* BaAl2C2 in P-3m1: DFT-r2SCAN heat of formation -0.1 eV per atom
* triclinic Na$_2$AsPS$_4$ in #1: DFT-PBEsol heat of formation -0.6 eV per atom
* AgLiCdO2 in C2/m: DFT-PBEsol heat of formation -0.9 eV per atom
* tetragonal RbCrSe$_2$ in #119: DFT-PBEsol heat of formation -0.6 eV per atom